| Compound | Symmetry | Functional | Result |
|---|---|---|---|
| SnSc₄CsO₂Te₂(001) surface | P4/mmm, tetragonal | RPBE | E_ads of H₂O (RPBE) -0.37 eV |
| ordered Ba₀.₅Sr₀.₅Hf₀.₂₅Zr₀.₇₅O₃ | P2₁, monoclinic | r2SCAN | shear elastic modulus 81 GPa; Young's modulus 207 GPa |
| ordered Mg₂PI₀.₅Br₀.₅ | I4̄, tetragonal | r2SCAN+rVV10 | theoretical bandgap 2.33 eV |
| Ti₂Sr₂As₂OF₂ | I4/mmm, tetragonal | HSE06 | theoretical lowest direct bandgap 0.68 eV |
| ScZrN2 | P4/nmm | r2SCAN | V/N 11.7 Å^3/atom |
| Li2SiB12C | Ima2 | r2SCAN | volumetric mass density 2.40 g/cc; decomposition energy (negative if stable) 65 meV/atom; cohesive energy per atom 5.79 eV per atom |
| TaMg₂N₃ | Fddd, orthorhombic | r2SCAN | E_f -1.32 eV per atom |
| Pt₂La₂O₇ | Fd3̄m, cubic | HSE06 | theoretical bandgap 2.50 eV |